First-principles data

Compound, System, Method, Remark, Result
"hydroxylated m-HfO2(-111) with 2.3 terminal OH, 2.3 bridging OH and 2.3 H2O per nm²", "O atom (bonded to H and C, and to Hf of the surface) of intact adsorbed EtOH, θ = 0.76 nm⁻²", PBEsol ΔSCF on r²SCAN+rVV10 geometries, "its lab check passed, but had no case like this", "O 1s binding energy (referenced to the vacuum level of the adsorbate-free surface, calibrated to one measured line) 538.37 eV; binding energy offset of the oxygen 1s photoemission peak from the substrate's own peak 3.48 eV"
α-cristobalite SiO2(101) surface with 4.9 single silanol groups per nm², "band of the bend of OH bonded to Si (the higher in wavenumber of 2 such; one mode per cell) at the reacting site after the step Ru(chd)(CO)3 → Ru(chd)(CO)2* + CO (chd = 1,3-cyclohexadiene), lateral cell size 1.6 nm²", PBEsol, not checked against measurements; the product may have lower forms, "infrared intensity I⊥ (per cell, field perpendicular to the surface plane) 0.3 km/mol"